First-principles data

C4H12Ag2N4O8Pt (P21/c, #14), pressure: 0.5 GPa / HSE06+D3 / calculated minimum direct band gap 2.936 eV
Ac2OH4 (R-3m, #166) / r2SCAN / E_form -1.32 eV atom⁻¹
HfZrC2 (P-6m2) / PBEsol / average DOS within approximately ±0.4 eV of the Fermi level 0.175 states/eV per atom / ΔE relative to the P63/mmc configuration 5.962 meV per atom
In2Cu2AgAu2 (C2/m, #12) / r2SCAN / E_form -0.07 eV atom⁻¹
WMoCo6 (P-6m2) / PBEsol / net magnetic moment μ 0.19 Bohr magnetons per atom
FeSi5 (I4/mcm), -3% biaxial strain in the (001) plane / PBEsol / average DOS within approximately ±0.4 eV of the Fermi level 0.505 states/eV per atom / strain-induced change in total energy 25.28 meV per atom / ⟨σ∥⟩ (tension positive) -10.74 GPa
CoNi4La2Si3 (P-4m2, #115) / PBEsol / average volume per atom 15.6 Å³/atom
Sr2VInAl2S8 (P-42m) / LDA (remark: doubtful: the gap is so narrow that the bands may be crossed or inverted) / calculated band gap 0.06 eV
Ir2SrSi2 (I4/mmm, #139), [100] axis strained uniaxially by -1.5% / r2SCAN / average DOS within approximately ±0.2 eV of the Fermi level 0.246 states/eV per atom / strain-induced change in total energy 3.184 meV per atom / uniaxial stress (tension positive) -3.725 GPa
In2NAs (R3m, #160), using the In2NSb cell parameters / MS2 / average DOS within approximately ±0.2 eV of the Fermi level 0.244 states/eV per atom
PdNb5 (P4/mmm, #123) / r2SCAN / density 9.008 g cm⁻³ / mean NN distance 2.821 Å / unit-cell edge length a 3.311 Å / lattice parameter c 9.600 Å / ⟨d⟩ from the Nb site to its 14 NNs 3.025 Å
TaMo2TiSi4 (Pmm2, #25), -1.2% isotropic strain within the (100) plane / r2SCAN / ⟨σ∥⟩ (tension positive) -3.954 GPa
Sr2CaMgCl8 (Cmmm) / PBEsol+D3(BJ) / calculated band gap 4.70 eV
NbMnBa2O6 (Fm-3m, #225), in the ferromagnetic phase / r2SCAN / calculated band gap 0.00 eV
In3P2As (I-4m2) / B1WC (remark: doubtful: it includes the strain energy of another functional's geometry) / ΔE relative to the P-4m2 ordered structure (44% unlike pairs) 0.037 meV per atom
H4MnO2Cl2 (C2/m), +3% uniaxial strain along [001] / PBEsol (remark: not the ground state; doubtful) / electron band mass 2.41 m_0